Computed values

DFT-PBEsol gives ordered Hf0.25Zr0.75N in Cmmm an electronic density of states near the Fermi level (within about 0.4 eV) of 0.316 states/eV per atom.

DFT-PBEsol predicts that Ti_W (site 1 of 7) in W7TaN8 in Pm (substituted fraction x = 1/14) has an electronic density of states near the Fermi level (within about 0.4 eV) of 0.437 states/eV per atom.

DFT-PBEsol gives Co2NiS4 in Fd-3m an electronic density of states near the Fermi level (within about 0.4 eV) of 0.524 states/eV per atom.

DFT-PBEsol gives Cu_Ni in Ga2NiLi in Fm-3m (substituted fraction x = 1/8) an electronic density of states near the Fermi level (within about 0.4 eV) of 0.255 states/eV per atom.